Computed values

## CaMgV4O10 (Amm2)
HSE06 results
mass density: 3.306 g/cc
mean nearest-neighbour distance: 1.803 angstrom
unit cell dimension a: 11.14 angstrom
lattice constant b: 3.687 angstrom
c: 10.47 angstrom
Mg–neighbour distance averaged over the 6 closest atoms: 2.162 angstrom

## CsKS (P4/nmm), (100) surface, 10.1 Å film
r2SCAN+D3(BJ) results
calculated energy gap: 2.2 eV

## Cd3PbSSe3 (Pmm2), neutral Se vacancy (next to 3 Cd and 1 Pb), 32-atom cell
r2SCAN results
mean outward relaxation of the nearest neighbours around the defect: -0.547 angstrom
maximum atomic displacement in the host lattice: 0.723 angstrom

## Se2Ta, neutral Se-on-Ta antisite defect in a sheet, 36-atom cell
PBEsol results
workfunction: 5.4 eV

## Ba2H2Te (I4/mmm), (100) surface, 13.0 Å film
LDA results
IP: 2.7 eV

## γ′-AlNi3 (Pm-3m), Ni-site Ge, 1 in 24
r2SCAN results
near-Fermi-level density of states (DOS, window half-width ≈ 0.4 eV): 0.633 states/eV per atom
near-E_F spin polarization: -31.90 %
total magnetization of the cell: 3.658 μB
largest atomic spin magnetic moment: 0.338 μB

## Hg3Se2Te2Zn (Pm), neutral Hg vacancy (site 2 of 3), 32-atom cell
r2SCAN results
mean outward relaxation of the nearest neighbours around the defect: -0.385 angstrom
maximum atomic displacement in the host lattice: 0.486 angstrom

## AgIn5Y3 (P31m), neutral native In interstitial, 27-atom cell
HSE06 results
near-Fermi-level density of states (DOS, window half-width ≈ 0.4 eV): 0.400 states/eV per atom

## Y3Cu4Si2 (C2/m), (001) surface, 7.7 Å film
MS1 results
workfunction: 3.5 eV

## ScNi2Al2 (P4/nmm)
HSE06 results
near-Fermi-level density of states (DOS, window half-width ≈ 0.4 eV): 0.469 states/eV per atom

## Al9Cu2Ir (P4/mmm), neutral Al-on-Cu antisite defect, 48-atom cell, from the pure elements
MACE-MPA-0 (machine-learned potential) results
formation energy E_f: 0.3 eV

## Zr2In9 (P-3m1)
vdW-DF2 results
near-Fermi-level density of states (DOS, window half-width ≈ 0.4 eV): 0.456 states/eV per atom

## BaIO6Rh (P312), neutral interstitial H atom, 27-atom cell, from the pure elements
r2SCAN results
formation energy E_f: 0.3 eV

## In3Rh2 (P-3m1), (0001) surface, 10.9 Å film
TASK results
workfunction: 4.2 eV

## cubic CaO3Si perovskite (Pm-3m)
DD-r2SCANH results
calculated maximum gap around the Fermi energy: 7.256 eV
calculated occupied-unoccupied gap: 7.256 eV

## Se4SnZr (Cmc21), atomically thin sheet, 2 layers
HSE06+D3(BJ) results
IP: 5.2 eV

## CaO2Y2 (I4/mmm), (100) surface, 7.8 Å film
HSE06 results
remark: doubtful: it includes the strain energy of another functional's geometry
surface energy per unit area: 0.8 J/m²

## Ta5Ti5W2 (C2/m)
rev-vdW-DF2 results
near-Fermi-level density of states (DOS, window half-width ≈ 0.4 eV): 1.390 states/eV per atom

## Sb3Se2Te2 (C2/m)
LDA results
incompressibility: 38 GPa

## BaPtSr (F-43m), (110) surface, 15.8 Å film
SevenNet-l3i5+D3(BJ) (machine-learned potential) results
surface energy per unit area: 0.4 J/m²

## FeNiB2 (P21/m), (010) surface, 4.5 Å film
r2SCAN results
remark: doubtful: it includes the strain energy of another functional's geometry
surface energy per unit area: 2.8 J/m²

## Ir2NiPt2 (C2/m)
SevenNet-l3i5 (machine-learned potential) results
Hill-averaged shear modulus G_H: 82.98 GPa
aggregate Young's modulus Y (VRH): 223.0 GPa
maximum zone-centre vibrational frequency of the computational cell: 247.3 cm^-1
E_mix (ref. Ir4Ni and Pt4Ni, both R-3m): 42.06 meV atom⁻¹
Poisson's ratio ν_H in the Hill approximation: 0.344
polycrystalline longitudinal sound velocity: 4.263 km s⁻¹

## AgCuInSc (F-43m), (110) surface, 13.8 Å film
AM05 results
remark: doubtful: it includes the strain energy of another functional's geometry
surface energy per unit area: 1.4 J/m²

## AgCoY2 (P4/mmm), (110) surface, 9.5 Å film
HSE06 results
calculated energy gap: 0.0 eV